- AlN(10-10), with one NH2 on each top Al and one H on each top N, after adsorbing 2.2 HF per nm², reaction HF(g) → HF(surface, split or whole), 0.93 nm² surface cell: RPBE//r2SCAN+rVV10 (remark: not checked against measurements) mean reaction energy between zero coverage and this coverage -1.54 eV, mean energy of reaction for raising the coverage from 1.1 per nm² to this value -1.54 eV